Si dangling bond backed by two O and one Si near the SiO2/Si(110) interface, z = 1.4 Å into amorphous SiO2, with z = 0 at interface 1 | HSE06 (remark: one site in one model; one charge is only metastable; this method missed its lab check) | vertical charge transition level above the Si VBM (charge -1 → 0): 0.93 eV | energy gained by relaxing the defect in charge state 0 from the geometry of charge state -1: 0.61 eV | mass-weighted distortion ΔQ (0/-1): 3.0 amu^½ Å
Si vacancy near the Si4O5N2/Si(001) interface, 1.8 Å into the Si from interface 2, Si coordination 4 | HSE06 (remark: one site in one model; one charge is only metastable; includes a wider rearrangement of the stack; not converged with the cell's size; this method missed its lab check; includes rebonding) | vertical charge transition level above the Si VBM (charge +2 → +1): 0.28 eV | energy gained by relaxing the defect in charge state +1 from the geometry of charge state +2: 0.41 eV | mass-weighted distortion ΔQ (+2/+1): 16.1 amu^½ Å